Calculated properties

- SrCu2Al2 (space group P4/nmm): DFT (r2SCAN) CIE L* 85, redness (a*) 5, CIELAB yellow-blue coordinate b* 4, C* 6
- Ti2Nb4Ge5 (space group Ibam): DFT (r2SCAN) atomic volume 16.2 Å3/atom
- Ca2MgAu9Zn2 (space group C222): DFT (r2SCAN) ε1 at 633 nm -14, dielectric loss factor ε″ at 633 nm wavelength 20
- C22H18CuN10O14S4 (space group P-1): r2SCAN+rVV10 ΔHf -0.10 eV per atom
- C4H6N4 (space group C2/c): r2SCAN+rVV10 elastic stiffness C11 17.5 GPa, elastic stiffness C12 16.5 GPa, elastic stiffness C13 11.3 GPa, elastic stiffness C22 38.5 GPa, elastic stiffness C23 13.3 GPa, elastic stiffness C33 39.6 GPa
- Cs3CaCd2F9 (space group P-3m1): DFT (r2SCAN) Bader partial charge averaged over Cs sites 0.91 e, Bader partial charge averaged over Ca sites 1.67 e, Bader partial charge averaged over Cd sites 1.49 e, Bader partial charge averaged over F sites -0.82 e
- Sr2Ca3Ga2 (space group C2/m): DFT (r2SCAN) bulk modulus K 22 GPa
- NH4HPO3F (space group P-1): hybrid DFT (HSE06) computed minimum direct energy gap 7.61 eV, computed E_gap with SO coupling 7.52 eV